Computed values

r²SCAN gives copper iridium oxide (Cu2IrO4) (P-1, no. 2) a volume of 12.1 Å³ per atom.

r2SCAN+rVV10 predicts that aluminum hafnium sulfide (Al2HfS5) (P-1, no. 2) has a volume of 20.1 Å³ per atom.

r2SCAN+rVV10 gives niobium cobalt phosphide (NbCo3P2) (Ama2, no. 40) a density of 7.88 g/cm³, an energy above competing phases of -4 meV/atom, a cohesive energy of 5.51 eV/atom and a states at Fermi level of 0.24 per eV per atom.

r²SCAN gives the (001) surface plane of calcium cobalt oxide (CaCo3O6) (Cmcm, no. 63) a surface energy of 1.18 J/m².

r2SCAN+U gives manganese titanium oxide (MnTi2O4) (P4_1, no. 76) a shear modulus of 54 GPa and a Young's modulus of 146 GPa.

r²SCAN predicts that nickel molybdenum nitride (Ni3Mo8N12) (P-31m, no. 162) (remark: the magnetic order is undecided) has a largest atomic moment of 1.36 μB, a magnetisation of 0.09 T, a size of the spin polarisation at Fermi level of 45 % and a lead of parallel spins over the best other order of -95 meV per magnetic atom.

HSE06 gives BaAu2GeS4 (C222_1, no. 20) a computed least direct gap of 2.01 eV.

r2SCAN+U gives calcium cobalt iron oxide (Ca3Co3Fe2O12) (Ia-3d, no. 230) a density of 4.26 g/cm³ and an energy above competing phases of 32 meV/atom.